[LMBJ] monoclinic ordered In0.5Ga0.25Al0.25P in Cm, -2.4% isotropic strain within the (100) plane: calculated band gap = 1.85 eV; vs expt.: unstrained In0.5Ga0.25Al0.25P (alloy, F-43m): band gap 2.25 eV (disordered alloy, at direct-indirect crossover composition)
[r2SCAN] tetragonal MgPb2Zn2Se5 in I-4m2 (remark: doubtful): hole mass (harmonic mean over directions) = 0.790 m_e
[PBEsol] tetragonal Ge13C in I-4m2, -2% isotropic strain within the (001) plane: volume = 20.6 Å³ per atom
[rev-vdW-DF2] triclinic CsSnS3 in P-1 (remark: doubtful: it includes the strain energy of another functional's geometry): formation energy = -0.84 eV per atom